Relaxed structures from a DFT study of interstitial O near the interface of orthorhombic Hf0.5Zr0.5O2(100) on amorphous SiO2

They can include metastable forms and reference structures, such as a clean host or a free molecule. Learned potentials proposed many of the starting structures, and made any amorphous part.

A periodic cell (Hf25O175Si37Zr25, charge -2), relaxed in r2SCAN:
262
Lattice="11.3069 0 0 0.0483 11.343 0 0 0 25.8547" pbc="T T T"
O 9.679 7.978 0.023
O 11.188 10.242 0.024
O 6.72 1.058 0.146
O 2.877 5.997 0.163
O 4.94 7.635 0.24
O 9.302 1.872 0.271
O 0.351 6.782 0.315
O 7.258 8.828 0.257
O 4.874 4.125 0.384
O 2.441 10.913 0.375
Zr 2.397 1.835 0.972
Zr 9.108 4.116 0.963
Hf 1.099 4.984 0.996
Hf 3.551 9.308 1.106
Zr 11.284 8.596 1.216
Zr 4.64 5.83 1.329
Zr 6.824 10.69 1.283
Hf 10.452 0.6 1.443
Hf 5.889 2.782 1.355
Hf 8.218 7.385 1.422
O 8.788 10.729 1.723
O 4.233 1.597 1.768
O 10.914 3.678 1.825
O 6.596 6.178 1.858
O 1.859 8.432 1.875
O 7.67 3.311 2.415
O 2.015 3.398 2.44
O 5.307 10.068 2.405
O 0.93 1.079 2.456
O 3.159 5.576 2.65
O 8.892 5.596 2.59
O 9.9 7.914 2.577
O 6.456 1.014 2.716
O 4.149 7.901 2.675
O 11.024 10.231 2.681
O 0.676 6.113 2.93
O 5.268 4.041 2.983
O 7.472 8.663 2.965
O 3.001 10.71 3.01
O 9.769 1.613 3.082
Zr 4.592 0.505 3.638
Zr 0.251 2.849 3.64
Zr 7.07 5.102 3.69
Zr 2.409 7.335 3.656
Zr 9.258 9.688 3.744
Hf 7.921 1.804 4.005
Hf 3.415 4.079 4.031
Hf 5.646 8.584 3.99
Hf 1.249 10.884 3.995
Hf 10.291 6.281 4.059
O 3.48 1.982 4.45
O 10.329 4.214 4.518
O 5.826 6.526 4.457
O 1.236 8.815 4.492
O 8.037 11.078 4.487
O 0.488 1.285 5.039
O 7.278 3.531 5.049
O 5.045 10.332 5.031
O 2.765 5.823 5.114
O 9.557 8.087 5.07
O 1.683 3.563 5.233
O 8.49 5.779 5.247
O 6.138 1.293 5.3
O 3.934 8.082 5.266
O 10.693 10.395 5.25
O 9.14 1.961 5.684
O 4.656 4.245 5.708
O 0.216 6.559 5.695
O 6.939 8.795 5.697
O 2.461 11.09 5.71
Zr 2.312 1.807 6.321
Zr 4.573 6.36 6.315
Zr 0.044 8.659 6.315
Zr 6.821 10.905 6.299
Zr 9.141 3.974 6.39
Hf 10.351 0.624 6.632
Hf 8.115 7.387 6.611
Hf 3.615 9.678 6.647
Hf 5.823 2.878 6.675
Hf 1.387 5.186 6.67
O 11.019 4.083 7.118
O 6.423 6.151 7.068
O 1.916 8.535 7.121
O 8.656 10.791 7.127
O 4.134 1.707 7.215
O 0.797 1.166 7.605
O 7.55 3.486 7.704
O 3.159 5.672 7.701
O 9.875 7.977 7.668
O 5.353 10.253 7.658
O 11.027 10.249 7.798
O 6.555 1.194 7.932
O 2.014 3.407 7.933
O 8.808 5.665 7.868
O 4.294 7.993 7.883
O 9.717 2.167 8.147
O 5.217 3.949 8.43
O 0.743 6.281 8.357
O 7.463 8.274 8.358
O 3.021 10.803 8.379
Zr 0.181 2.953 8.92
Zr 6.941 5.258 8.925
Zr 2.527 7.426 8.917
Zr 4.821 0.552 9.022
Zr 8.999 9.792 8.979
Hf 1.159 10.813 9.148
Hf 10.18 6.491 9.207
Hf 7.939 2.001 9.319
Hf 3.44 4.008 9.381
Hf 5.733 8.741 9.38
O 1.218 8.744 9.648
O 7.053 10.4 9.585
O 9.019 0.37 9.694
O 5.653 6.562 9.71
O 10.34 4.41 9.846
O 3.526 1.923 9.971
O 0.511 1.24 10.095
O 2.727 5.796 10.27
O 9.486 8.196 10.303
O 7.276 3.739 10.429
O 8.4 5.991 10.436
O 10.785 10.279 10.389
O 4.745 10.472 10.523
O 6.237 1.423 10.592
O 1.601 3.531 10.637
O 3.857 8.154 10.567
O 11.295 6.582 11.03
O 4.639 4.238 11.091
O 2.117 10.864 11.146
O 9.125 2.288 11.227
O 6.68 8.672 11.236
Hf 10.046 0.457 11.54
Zr 2.163 1.549 11.495
Zr 9.058 4.3 11.516
Zr 4.488 6.392 11.485
Zr 0.133 8.672 11.484
Zr 6.609 10.837 11.657
Hf 1.224 5.279 11.834
Hf 8.203 7.526 11.931
Hf 5.945 3.029 12.114
Hf 3.376 9.588 12.197
O 8.452 10.943 12.244
O 6.386 6.2 12.27
O 1.853 8.284 12.301
O 10.889 4.022 12.531
O 0.293 1.511 12.618
O 2.984 5.808 12.822
O 3.472 0.968 12.943
O 9.887 8.196 12.938
O 10.924 10.402 12.963
O 6.07 1.225 13.111
O 8.794 5.784 13.057
O 5.153 10.337 13.202
O 1.919 3.306 13.274
O 7.493 3.743 13.289
O 4.639 7.649 13.259
Si 0.308 2.896 13.41
O 4.572 3.409 13.616
Si 6.102 7.109 13.668
O 7.318 8.127 13.711
Si 4.777 0.487 13.795
O 0.789 5.893 13.772
Si 10.322 9.339 14.02
O 2.713 9.924 14.131
Si 7.83 5.092 14.193
Si 2.272 6.168 14.304
Si 3.182 3.554 14.378
O 6.486 5.892 14.729
O 0.298 8.802 14.839
O 11.078 2.728 14.882
Si 1.891 8.99 15.126
O 9.191 9.656 15.148
O 2.906 4.936 15.168
O 2.517 7.487 15.181
O 4.751 0.709 15.424
O 2.851 2.404 15.491
O 8.754 4.946 15.522
O 0.361 0.317 15.98
Si 11.08 1.796 16.192
Si 4.09 1.868 16.367
O 9.526 7.369 16.452
O 9.519 1.619 16.59
O 5.051 3.183 16.561
Si 9.226 8.962 16.62
Si 9.433 5.781 16.735
O 1.82 9.589 16.671
O 10.836 5.05 17.106
Si 0.57 10.502 17.127
O 0.553 2.642 17.334
O 7.495 3.094 17.341
O 7.806 9.155 17.444
O 10.47 9.693 17.395
Si 6.035 3.601 17.768
O 3.662 1.431 17.883
Si 8.707 2.189 17.857
Si 11.099 3.821 18.14
O 8.639 5.591 18.121
O 6.094 5.176 18.179
O 0.876 11.33 18.497
O 8.096 0.943 18.673
O 9.739 3.11 18.716
Si 7.09 8.922 18.904
Si 7.347 5.822 19.021
O 5.565 2.758 19.068
O 5.472 9.057 19.188
Si 4.248 1.862 19.348
O 7.329 7.393 19.33
O 0.682 4.311 19.372
O 1.285 6.896 19.701
O 7.79 9.973 19.917
Si 8.457 0.073 19.979
Si 0.329 10.95 19.968
O 4.699 0.535 20.129
O 0.565 9.371 20.069
O 10.079 11.243 20.098
O 3.299 2.67 20.406
O 7.481 5.064 20.437
Si 1.171 5.433 20.393
O 3.092 8.724 20.425
Si 1.554 8.233 20.582
Si 4.701 8.791 20.615
O 2.643 5.107 20.943
O 0.999 0.437 21.136
O 5.087 4.368 21.226
O 7.989 0.903 21.258
O 5.205 7.443 21.36
Si 3.575 3.91 21.453
Si 4.688 0.167 21.713
Si 6.592 4.623 21.71
O 0.186 5.526 21.678
O 5.08 9.943 21.696
O 1.064 7.947 22.103
O 7.23 3.262 22.275
O 3.263 0.415 22.368
Si 7.243 1.665 22.437
O 5.746 1.068 22.535
Si 1.692 0.655 22.57
O 6.517 5.778 22.844
Si 0.458 6.626 22.851
Si 5.469 7.019 22.911
O 3.374 3.668 23.045
O 1.394 2.14 23.143
O 4.094 6.659 23.655
O 10.404 6.775 23.696
O 1.227 10.921 23.672
O 8.089 1.387 23.786
O 6.163 8.223 23.76
O 1.631 6.21 23.856
Si 2.498 2.849 24.152
Si 2.837 6.943 24.683
O 3.294 1.718 24.96
O 2.676 8.475 25.154
Si 7.92 1.899 25.291
Si 10.193 6.439 25.293
Si 5.87 8.668 25.275
Si 1.134 11.085 25.269
O 1.863 3.583 25.498
O 10.69 4.799 25.537
O 7.432 3.403 25.629
O 5.2 10.097 25.64
O 0.578 1.212 25.776
O 8.638 5.891 25.819

A periodic cell (Hf25O175Si37Zr25, charge -2), relaxed in r2SCAN:
262
Lattice="11.3069 0 0 0.0483 11.343 0 0 0 25.8547" pbc="T T T"
O 11.164 10.276 0.002
O 2.888 5.999 0.143
O 6.736 1.058 0.184
O 4.946 7.644 0.22
O 9.31 1.882 0.274
O 0.359 6.783 0.285
O 7.266 8.847 0.255
O 4.883 4.114 0.393
O 2.428 10.911 0.352
Zr 2.414 1.839 0.974
Zr 9.115 4.12 0.961
Hf 1.108 4.987 0.984
Hf 3.547 9.308 1.073
Zr 11.296 8.612 1.162
Zr 4.646 5.834 1.314
Zr 6.841 10.687 1.309
Hf 5.896 2.776 1.378
Hf 8.233 7.397 1.396
Hf 10.46 0.62 1.452
O 8.804 10.741 1.744
O 4.251 1.578 1.764
O 10.923 3.679 1.818
O 6.604 6.201 1.839
O 1.855 8.439 1.851
O 0.945 1.084 2.448
O 7.687 3.307 2.432
O 2.026 3.395 2.442
O 5.304 10.057 2.389
O 9.919 7.928 2.516
O 3.169 5.568 2.632
O 8.904 5.608 2.565
O 4.129 7.891 2.634
O 11.055 10.234 2.661
O 6.464 1.005 2.785
O 0.702 6.122 2.893
O 5.284 4.036 2.979
O 7.491 8.681 2.974
O 3.014 10.709 2.988
O 9.783 1.616 3.103
Zr 4.581 0.473 3.647
Zr 0.256 2.857 3.639
Zr 2.408 7.332 3.641
Zr 7.074 5.114 3.663
Zr 9.323 9.686 3.738
Hf 5.623 8.554 3.942
Hf 3.446 4.093 4.032
Hf 10.325 6.292 4.007
Hf 1.259 10.894 3.993
Hf 7.936 1.81 4.074
O 3.543 2.002 4.444
O 5.738 6.463 4.391
O 10.348 4.264 4.502
O 1.227 8.81 4.47
O 8.133 11.082 4.531
O 0.544 1.301 5.011
O 9.649 8.04 4.981
O 5.112 10.339 5.036
O 7.291 3.57 5.051
O 2.774 5.82 5.103
O 1.693 3.572 5.221
O 8.47 5.858 5.21
O 3.903 8.098 5.241
O 10.748 10.451 5.251
O 6.32 1.257 5.454
O 9.254 2.09 5.708
O 4.675 4.243 5.723
O 0.239 6.539 5.688
O 6.72 8.592 5.679
O 2.535 11.091 5.671
Zr 2.318 1.82 6.279
Zr 9.112 4.127 6.322
Zr 4.612 6.357 6.28
Zr 11.34 8.676 6.274
Zr 7.009 10.694 6.314
Hf 8.163 7.49 6.63
Hf 3.699 9.693 6.625
Hf 10.342 0.707 6.675
Hf 5.852 2.844 6.695
Hf 1.386 5.166 6.659
O 8.686 9.525 6.695
O 6.438 6.203 7.098
O 1.908 8.602 7.114
O 4.098 1.728 7.184
O 10.983 4.034 7.153
O 8.441 0.251 7.632
O 0.844 1.138 7.572
O 7.645 3.423 7.684
O 3.169 5.701 7.682
O 10.056 7.853 7.725
O 5.487 10.241 7.717
O 10.981 10.278 7.804
O 2.046 3.421 7.939
O 8.794 5.698 7.856
O 4.278 8.013 7.874
O 6.313 1.365 8.179
O 5.231 4.02 8.418
O 0.799 6.222 8.387
O 3.063 10.798 8.364
O 9.895 1.945 8.472
O 7.488 8.377 8.496
Zr 9.141 9.736 8.755
Zr 6.946 5.224 8.907
Zr 2.497 7.448 8.876
Zr 4.684 0.633 9.04
Zr 0.248 2.982 8.978
Hf 1.196 10.854 9.125
Hf 10.224 6.455 9.224
Hf 7.992 1.78 9.257
Hf 3.457 4.088 9.361
Hf 5.678 8.697 9.357
O 1.206 8.796 9.639
O 5.652 6.59 9.707
O 10.367 4.412 9.883
O 3.56 2.026 10.042
O 0.733 1.27 10.065
O 8.314 11.217 10.127
O 2.737 5.851 10.274
O 9.586 8.228 10.263
O 10.747 10.45 10.348
O 7.299 3.691 10.39
O 8.418 5.998 10.411
O 5.106 10.464 10.35
O 3.878 8.213 10.583
O 1.623 3.588 10.672
O 6.228 1.425 10.759
O 0.029 6.627 11.036
O 6.957 8.946 11.041
O 9.167 2.202 11.137
O 4.67 4.309 11.089
O 2.269 10.863 11.115
Zr 0.134 8.742 11.434
Zr 2.176 1.577 11.531
Zr 9.017 4.264 11.469
Zr 4.461 6.406 11.48
Hf 9.916 0.401 11.681
Hf 8.249 7.577 11.84
Zr 6.741 10.965 11.777
Hf 1.203 5.3 11.86
Hf 5.919 3.022 12.104
O 6.404 6.384 12.176
O 1.825 8.303 12.317
Hf 3.369 9.551 12.293
O 10.849 4.016 12.533
O 0.245 1.493 12.583
O 8.452 11.142 12.731
O 2.973 5.832 12.85
O 9.905 8.2 12.905
O 3.451 0.965 13.007
O 8.788 5.811 12.997
O 10.973 10.359 12.96
O 6.066 1.285 13.246
O 7.459 3.798 13.243
O 4.63 7.737 13.226
O 5.166 10.383 13.179
O 1.872 3.271 13.298
Si 0.255 2.873 13.398
O 4.514 3.419 13.594
Si 6.127 7.242 13.592
O 7.322 8.278 13.587
Si 4.77 0.503 13.842
O 0.77 5.876 13.805
Si 10.339 9.303 14.025
Si 7.822 5.151 14.137
O 2.721 9.887 14.197
Si 2.253 6.14 14.338
Si 3.146 3.52 14.392
O 6.501 6.01 14.636
O 11.009 2.671 14.861
O 0.302 8.761 14.857
O 9.211 9.624 15.149
O 2.871 4.899 15.189
O 2.519 7.454 15.22
Si 1.884 8.951 15.182
O 4.713 0.659 15.479
O 2.836 2.376 15.512
O 8.707 4.969 15.488
O 0.351 0.283 15.972
Si 11.057 1.759 16.184
Si 4.068 1.843 16.399
O 9.518 7.353 16.457
O 9.51 1.567 16.619
O 5.048 3.148 16.573
Si 9.223 8.946 16.626
Si 9.411 5.763 16.715
O 1.799 9.559 16.716
O 10.813 5.018 17.059
Si 0.55 10.49 17.145
O 0.545 2.627 17.299
O 7.498 3.065 17.356
O 7.797 9.147 17.433
O 10.455 9.677 17.415
Si 6.034 3.569 17.777
O 3.635 1.426 17.916
Si 8.71 2.164 17.88
Si 11.101 3.808 18.111
O 8.632 5.559 18.106
O 6.09 5.146 18.177
O 0.793 0.008 18.495
O 8.102 0.932 18.716
O 9.754 3.095 18.715
Si 7.093 8.906 18.898
Si 7.345 5.798 19.012
O 5.565 2.732 19.08
O 5.48 9.053 19.19
O 0.702 4.324 19.32
O 7.327 7.371 19.303
Si 4.244 1.848 19.372
O 1.304 6.9 19.682
O 7.809 9.937 19.918
Si 8.461 0.043 20.01
Si 0.335 10.958 19.977
O 4.693 0.516 20.144
O 0.609 9.386 20.06
O 10.082 11.218 20.142
O 3.306 2.658 20.435
O 7.491 5.053 20.432
Si 1.186 5.431 20.362
O 3.116 8.707 20.44
Si 1.573 8.23 20.577
Si 4.723 8.784 20.625
O 2.654 5.101 20.921
O 1.014 0.466 21.122
O 5.097 4.371 21.221
O 7.973 0.848 21.296
O 5.244 7.436 21.357
Si 3.585 3.915 21.459
O 0.198 5.514 21.644
Si 4.687 0.153 21.729
Si 6.604 4.612 21.708
O 5.103 9.933 21.708
O 1.059 7.938 22.087
O 7.238 3.243 22.259
O 3.259 0.379 22.381
Si 7.234 1.649 22.453
Si 1.694 0.668 22.565
O 5.729 1.073 22.55
O 6.536 5.763 22.846
Si 0.465 6.606 22.827
Si 5.496 7.013 22.91
O 1.417 2.158 23.131
O 3.393 3.688 23.052
O 4.109 6.661 23.637
O 10.409 6.744 23.668
O 1.196 10.945 23.66
O 8.074 1.381 23.805
O 1.645 6.196 23.827
O 6.191 8.216 23.759
Si 2.517 2.857 24.153
Si 2.844 6.938 24.659
O 3.305 1.719 24.956
O 2.674 8.472 25.125
Si 7.921 1.9 25.309
Si 10.198 6.433 25.27
Si 5.88 8.682 25.266
Si 1.118 11.114 25.256
O 1.88 3.589 25.497
O 10.694 4.795 25.53
O 7.432 3.404 25.64
O 5.206 10.107 25.625
O 0.585 1.24 25.777
O 8.644 5.892 25.806
O 9.685 7.98 25.828

A periodic cell (Hf25O175Si37Zr25), relaxed in r2SCAN:
262
Lattice="11.3069 0 0 0.0483 11.343 0 0 0 25.8547" pbc="T T T"
O 9.685 7.988 0.002
O 11.183 10.27 0.023
O 6.732 1.062 0.155
O 2.875 6.006 0.154
O 4.944 7.649 0.22
O 9.307 1.877 0.276
O 0.344 6.779 0.307
O 7.263 8.837 0.251
O 4.872 4.107 0.396
O 2.442 10.915 0.367
Zr 9.116 4.117 0.939
Hf 1.093 4.975 0.946
Zr 2.423 1.839 0.952
Hf 3.555 9.297 1.055
Zr 11.298 8.606 1.18
Zr 4.648 5.835 1.285
Zr 6.837 10.691 1.274
Hf 10.467 0.609 1.433
Hf 5.912 2.773 1.354
Hf 8.232 7.394 1.396
O 8.803 10.734 1.733
O 4.253 1.589 1.776
O 10.921 3.679 1.82
O 6.601 6.182 1.841
O 1.867 8.435 1.869
O 7.694 3.314 2.42
O 2.033 3.406 2.441
O 5.329 10.082 2.413
O 0.944 1.087 2.461
O 8.904 5.605 2.575
O 9.92 7.923 2.552
O 6.484 1.022 2.737
O 3.212 5.58 2.654
O 4.17 7.913 2.65
O 11.048 10.233 2.675
O 0.708 6.116 2.922
O 5.293 4.02 3
O 7.49 8.662 2.965
O 3.019 10.718 3.025
O 9.792 1.613 3.104
Zr 4.606 0.504 3.623
Zr 0.271 2.85 3.616
Zr 7.067 5.109 3.645
Zr 2.435 7.326 3.61
Zr 9.279 9.695 3.718
Hf 7.951 1.812 4.011
Hf 3.432 4.073 4.013
Hf 10.315 6.299 4.007
Hf 5.655 8.591 3.965
Hf 1.264 10.89 3.979
O 3.499 1.978 4.461
O 10.342 4.235 4.507
O 5.828 6.529 4.454
O 1.253 8.797 4.478
O 8.081 11.092 4.506
O 0.513 1.285 5.043
O 7.3 3.552 5.052
O 2.769 5.815 5.114
O 9.58 8.088 5.051
O 5.072 10.342 5.052
O 1.691 3.554 5.232
O 8.486 5.813 5.21
O 10.723 10.389 5.249
O 6.187 1.296 5.333
O 3.947 8.09 5.254
O 9.168 2.003 5.742
O 4.678 4.244 5.714
O 0.21 6.527 5.698
O 6.956 8.802 5.682
O 2.474 11.071 5.725
Zr 0.111 8.635 6.245
Zr 2.322 1.797 6.301
Zr 9.135 4.071 6.295
Zr 4.573 6.354 6.278
Zr 6.87 10.894 6.292
Hf 10.377 0.631 6.611
Hf 8.12 7.403 6.575
Hf 3.67 9.684 6.634
Hf 5.849 2.883 6.655
Hf 1.386 5.142 6.655
O 10.983 4.007 7.147
O 6.432 6.188 7.073
O 1.953 8.537 7.117
O 8.704 10.77 7.126
O 4.157 1.712 7.201
O 0.828 1.141 7.62
O 9.923 7.94 7.628
O 7.608 3.486 7.705
O 3.166 5.654 7.697
O 5.443 10.239 7.71
O 8.802 5.686 7.835
O 11.093 10.217 7.789
O 2.016 3.388 7.938
O 4.301 7.981 7.862
O 6.573 1.181 7.988
O 9.759 1.905 8.344
O 0.764 6.254 8.347
O 7.509 8.396 8.345
O 5.249 3.935 8.439
O 3.077 10.805 8.386
Zr 9.276 9.616 8.813
Zr 0.187 2.903 8.943
Zr 6.942 5.274 8.907
Zr 2.521 7.423 8.89
Zr 4.798 0.624 9
Hf 10.221 6.404 9.19
Hf 1.226 10.814 9.158
Hf 7.915 2.111 9.307
Hf 5.697 8.702 9.326
Hf 3.44 4.028 9.362
O 1.209 8.75 9.643
O 8.7 0.221 9.702
O 5.65 6.587 9.68
O 10.307 4.371 9.819
O 7.744 10.534 9.918
O 3.547 1.947 9.999
O 0.563 1.202 10.135
O 2.728 5.805 10.267
O 9.58 8.129 10.255
O 7.266 3.762 10.442
O 8.404 5.981 10.412
O 10.744 10.322 10.37
O 5.034 10.459 10.367
O 3.86 8.181 10.537
O 6.287 1.413 10.636
O 1.601 3.528 10.634
O 11.313 6.542 11.028
O 9.182 2.268 11.138
O 4.643 4.265 11.083
O 6.781 8.774 11.086
O 2.234 10.848 11.133
Zr 2.179 1.558 11.524
Zr 9.053 4.299 11.522
Zr 4.461 6.396 11.466
Zr 0.127 8.654 11.463
Hf 10.088 0.46 11.615
Zr 6.637 10.887 11.797
Hf 1.247 5.268 11.863
Hf 8.214 7.542 11.865
Hf 5.92 3.041 12.136
O 6.375 6.306 12.209
O 1.835 8.239 12.295
Hf 3.359 9.514 12.288
O 8.47 11.134 12.396
O 10.88 4.015 12.527
O 0.302 1.512 12.646
O 3.007 5.823 12.849
O 9.868 8.219 12.892
O 3.447 1.009 12.995
O 8.775 5.82 13.029
O 10.951 10.378 12.955
O 6.041 1.247 13.164
O 4.621 7.742 13.19
O 5.117 10.373 13.221
O 1.912 3.321 13.282
O 7.465 3.797 13.265
Si 0.302 2.908 13.436
O 4.557 3.431 13.616
Si 6.098 7.213 13.605
O 7.289 8.259 13.589
Si 4.74 0.516 13.85
O 0.796 5.878 13.783
Si 10.317 9.321 14.021
O 2.671 9.897 14.147
Si 7.81 5.15 14.18
Si 2.272 6.156 14.335
Si 3.175 3.548 14.405
O 6.48 6.005 14.666
O 0.285 8.747 14.816
O 11.052 2.732 14.89
O 9.184 9.642 15.132
O 2.902 4.929 15.193
O 2.527 7.482 15.194
Si 1.859 8.965 15.166
O 4.722 0.7 15.469
O 2.838 2.393 15.498
O 8.708 4.978 15.509
O 0.343 0.314 15.972
Si 11.059 1.792 16.204
Si 4.064 1.872 16.411
O 9.51 7.371 16.438
O 9.5 1.616 16.59
O 5.028 3.185 16.574
Si 9.204 8.962 16.622
Si 9.413 5.786 16.736
O 1.779 9.58 16.685
O 10.813 5.037 17.074
Si 0.539 10.514 17.141
O 0.542 2.641 17.329
O 7.478 3.092 17.337
O 7.782 9.155 17.428
O 10.443 9.699 17.389
Si 6.023 3.602 17.781
O 3.631 1.437 17.915
Si 8.691 2.19 17.861
Si 11.086 3.825 18.132
O 8.629 5.593 18.121
O 6.086 5.177 18.181
O 0.801 0.003 18.497
O 8.087 0.943 18.674
O 9.728 3.114 18.71
Si 7.078 8.925 18.901
Si 7.338 5.825 19.026
O 5.554 2.756 19.076
O 5.463 9.067 19.182
O 0.678 4.329 19.347
O 7.319 7.396 19.323
Si 4.239 1.864 19.375
O 1.285 6.908 19.688
O 7.792 9.969 19.908
Si 8.447 0.073 19.982
Si 0.317 10.958 19.974
O 4.699 0.537 20.147
O 0.559 9.381 20.065
O 10.07 11.256 20.114
O 3.291 2.671 20.429
O 7.481 5.065 20.439
Si 1.168 5.444 20.375
O 3.088 8.74 20.419
Si 1.552 8.244 20.572
Si 4.696 8.798 20.609
O 2.635 5.116 20.939
O 1.006 0.447 21.128
O 5.083 4.383 21.218
O 7.965 0.901 21.256
O 5.198 7.443 21.347
Si 3.573 3.927 21.452
Si 4.691 0.161 21.728
Si 6.589 4.625 21.71
O 0.179 5.532 21.659
O 5.083 9.937 21.702
O 1.072 7.95 22.097
O 7.216 3.263 22.284
O 3.265 0.404 22.386
Si 7.233 1.665 22.437
Si 1.695 0.657 22.559
O 5.741 1.061 22.562
O 6.513 5.78 22.846
Si 0.454 6.628 22.828
Si 5.47 7.024 22.893
O 3.384 3.69 23.049
O 1.406 2.141 23.145
O 4.093 6.675 23.649
O 10.401 6.778 23.68
O 6.172 8.227 23.744
O 1.217 10.929 23.667
O 8.095 1.389 23.783
O 1.617 6.207 23.852
Si 2.514 2.853 24.135
Si 2.828 6.942 24.659
O 3.312 1.729 24.962
O 2.662 8.474 25.153
Si 7.928 1.899 25.282
Si 10.193 6.444 25.267
Si 5.882 8.678 25.251
Si 1.136 11.102 25.256
O 1.874 3.583 25.49
O 10.69 4.795 25.517
O 7.437 3.402 25.634
O 5.209 10.104 25.635
O 0.592 1.227 25.784
O 8.643 5.897 25.809
